Simulation summary

CuCd2InS4 (#31) / r2SCAN meta-GGA / calculated band gap 0.7 eV